DFT results

Q: What does r2SCAN+U give for MnGe₂O₆ (space group P4₂/mnm)?
A: The ρ_calc is 5.87 g/cc and the decomposition energy (negative if stable) is 0 meV atom⁻¹.